Simulation summary

Co on Hf's site in HfZrO4 (Pc) (polar orthorhombic phase, Hf and Zr in alternate (001) planes, charge +1, spin 1, about C1 symmetry) was studied in DD-PBE0 on HSE06 geometries (remark: a lower, rearranged state exists; the ground state is unsure), where its net spin on all the Co atoms equals 1.07 electrons, its net spin on all the Hf atoms equals -0.01 electrons, its net spin on all the O atoms equals 0.93 electrons and its net spin on all the Zr atoms equals 0.00 electrons.
A Co dopant on a Si site in sinoite (Si₂N₂O) (0 charge state, S = 5/2, symmetry close to C1) was studied in r²SCAN on HSE06 geometries, where its net spin on all the Co atoms equals 3.08 electrons, its net spin on all the N atoms equals 1.44 electrons, its net spin on all the O atoms equals 0.35 electrons and its net spin on all the Si atoms equals 0.12 electrons.
A Co dopant on a Ge site in rutile GeO₂ (P4₂/mnm) (charge 0, spin 1/2, about D2h symmetry) was studied in DD-PBE0 on HSE06 geometries, where its net spin on all the Co atoms equals 1.00 electrons, its net spin on all the Ge atoms equals 0.00 electrons and its net spin on all the O atoms equals 0.00 electrons.